Computed values

At the vdW-DF2 level, hexagonal Ti₄InSiC₂(112̄0) (P6̄m2, No. 187) (6.1 Å thick) shows a density of states N(E) averaged over approximately E<sub>F</sub> ± 0.2 eV of 0.802 states/eV per atom.
At the GGA-PBEsol level, the WCoPt (010) surface (#44) (9.2 Å thick film) shows a density of states N(E) averaged over approximately E<sub>F</sub> ± 0.2 eV of 1.092 states/eV per atom, a spin polarisation near the Fermi level of -18.17 % and a largest atomic spin magnetic moment of 1.384 Bohr magnetons.
According to PBEsol+SOC, the UCoP<sub>2</sub> (100) surface (#129) (3.7 Å thick film) has a density of states N(E) averaged over approximately E<sub>F</sub> ± 0.2 eV of 1.705 states/eV per atom, a largest atomic spin magnetic moment of 1.387 Bohr magnetons and a maximum absolute m<sub>orb</sub> over all atomic sites of 1.708 Bohr magnetons.
According to r2SCAN+D3(BJ)-ATM, the (110) surface of Ba3Mg4La (P4/mmm) (5.9 Å film) has a density of states N(E) averaged over approximately E<sub>F</sub> ± 0.2 eV of 1.248 states/eV per atom.
According to HSE, a thin film exposing the (001) face of ScZnIn<sub>2</sub> (~7 Å slab cut parallel to {0001} of the hexagonal parent structure, with Hg occupying the outermost In sites) has a density of states N(E) averaged over approximately E<sub>F</sub> ± 0.2 eV of 0.436 states/eV per atom.
At the GGA-PBEsol level, the (11-20) surface of SrNiCu2 (R3m) (6.2 Å film) shows a density of states N(E) averaged over approximately E<sub>F</sub> ± 0.2 eV of 0.633 states/eV per atom.
At the r²SCAN level, the SrZn<sub>3</sub> (100) surface (#59) (8.6 Å thick film) shows a density of states N(E) averaged over approximately E<sub>F</sub> ± 0.2 eV of 0.533 states/eV per atom.
At the GGA-PBEsol level, the (10-10) surface of Ta2Ni3Zn (P63/mmc) (8.4 Å film) shows a density of states N(E) averaged over approximately E<sub>F</sub> ± 0.2 eV of 1.132 states/eV per atom.
At the SG4 level, a thin film exposing the (001) face of Zr<sub>2</sub>ZnC (roughly 9 angstroms thick, using the ordered phase's crystallographic axes, outermost zinc atoms replaced by mercury) shows a density of states N(E) averaged over approximately E<sub>F</sub> ± 0.2 eV of 0.577 states/eV per atom.
According to HSE06+D3(BJ), Ti3Se2 (I4/mmm) has a density of states N(E) averaged over approximately E<sub>F</sub> ± 0.2 eV of 0.295 states/eV per atom.
At the GGA-PBEsol level, the (100) surface of BaPtSi3 (I4mm) (6.6 Å film) shows a density of states N(E) averaged over approximately E<sub>F</sub> ± 0.2 eV of 0.527 states/eV per atom.
According to GGA-PBEsol, PrIr₂Ge₂ (praseodymium iridium germanide) (P4/nmm) has a density of states N(E) averaged over approximately E<sub>F</sub> ± 0.2 eV of 1.662 states/eV per atom, a spin polarisation near the Fermi level of 71.11 % and a largest atomic spin magnetic moment of 1.866 Bohr magnetons.
According to HSEsol+SOC, a thin film exposing the (110) face of Sc<sub>3</sub>BC<sub>3</sub> (roughly 12 angstroms thick, using the ordered phase's crystallographic axes, outermost scandium atoms replaced by magnesium) has a density of states N(E) averaged over approximately E<sub>F</sub> ± 0.2 eV of 0.264 states/eV per atom.
At the HSEsol level, V<sub>2</sub>Rh<sub>3</sub> (#71) shows a density of states N(E) averaged over approximately E<sub>F</sub> ± 0.2 eV of 0.687 states/eV per atom.
At the r²SCAN level, the NbCo<sub>2</sub>Ni (0001) surface (#166) (12.3 Å thick film) shows a density of states N(E) averaged over approximately E<sub>F</sub> ± 0.2 eV of 0.613 states/eV per atom, a spin polarisation near the Fermi level of -48.26 % and a largest atomic spin magnetic moment of 1.331 Bohr magnetons.
According to WC, the TiW<sub>2</sub>AgAl<sub>5</sub> (010) surface (#42) (6.7 Å thick film) has a density of states N(E) averaged over approximately E<sub>F</sub> ± 0.2 eV of 0.834 states/eV per atom.
At the r²SCAN level, the (001) surface of V4AgTe8 (F-43m) (5.4 Å film) shows a density of states N(E) averaged over approximately E<sub>F</sub> ± 0.2 eV of 0.657 states/eV per atom, a spin polarisation near the Fermi level of 52.86 % and a largest atomic spin magnetic moment of 1.952 Bohr magnetons.
At the GGA-PBEsol level, ScZr2N3 (P-3m1) shows a density of states N(E) averaged over approximately E<sub>F</sub> ± 0.2 eV of 0.262 states/eV per atom, a G<sub>H</sub> of 169.2 GPa, an E<sub>VRH</sub> of 413.8 GPa, a single-crystal elastic constant C11 of 468.3 GPa, a single-crystal elastic constant C12 of 131.4 GPa and a single-crystal elastic constant C13 of 149.2 GPa.
According to r²SCAN, HfGe (Fm-3m) has a density of states N(E) averaged over approximately E<sub>F</sub> ± 0.2 eV of 0.219 states/eV per atom and a mean magnitude of the group velocity on the Fermi surface of 5.699 10⁵ m/s.
At the r²SCAN level, the NbIrIn (10-10) surface (#189) (20.0 Å thick film) shows a density of states N(E) averaged over approximately E<sub>F</sub> ± 0.2 eV of 0.501 states/eV per atom.
At the HSEsol+SOC level, the YSc<sub>2</sub>S<sub>3</sub> (10-10) surface (#164) (9.6 Å thick film) shows a density of states N(E) averaged over approximately E<sub>F</sub> ± 0.2 eV of 0.402 states/eV per atom.
According to optPBE-vdW, a thin film exposing the (110) face of GaSnBi (~12 Å thick) (remark: doubtful) has a density of states N(E) averaged over approximately E<sub>F</sub> ± 0.2 eV of 0.442 states/eV per atom.
At the HSE level, Nb<sub>5</sub>W<sub>2</sub> (#139) shows a density of states N(E) averaged over approximately E<sub>F</sub> ± 0.2 eV of 0.830 states/eV per atom.
At the GGA-PBEsol level, the RuBiAs (001) surface (#14) (9.0 Å thick film) shows a density of states N(E) averaged over approximately E<sub>F</sub> ± 0.2 eV of 0.648 states/eV per atom.